hybrid DFT (HSE06) predicts that the point defect Mn_Cd in zinc-blende cadmium(II) selenide in F-43m (x_Mn = 25%) has a calculated largest spacing between adjacent energy levels near the Fermi level of 1.492 eV, a calculated energy gap between occupied and unoccupied states of 1.492 eV, a net spin magnetic moment per cell of 5 Bohr magnetons and a maximum local spin moment of 4.458 Bohr magnetons. Measurements on undoped CdSe (zincblende, F-43m) find a band gap of 1.7 eV (300 K).

hybrid DFT (HSE06) predicts that 2H-tungsten(IV) sulfide (biaxially strained by +2.4% in the (0001) plane) has a calculated largest spacing between adjacent energy levels near the Fermi level of 1.326 eV and a calculated energy gap between occupied and unoccupied states of 1.326 eV. Experiment gives unstrained WS2 (layer-type, P63/mmc) a band gap of 1.35 eV.

B3LYP predicts that tetragonal spinel dizinc titanate has a calculated largest spacing between adjacent energy levels near the Fermi level of 4.327 eV and a calculated energy gap between occupied and unoccupied states of 4.327 eV. When Zn2TiO4 (cubic inverse spinel, Fd-3m) is measured, the optical gap is 3.56 eV (direct Tauc plot, phase assigned within multiphase powder, diffuse reflectance Tauc plot).

DFT (PBEsol) gives the point defect Al_Si in ordered Ge0.5Si0.5O2 in Cmmm (on 1 of 8 sublattice sites) a calculated largest spacing between adjacent energy levels near the Fermi level of 3.236 eV and a calculated energy gap between occupied and unoccupied states of 0.000 eV.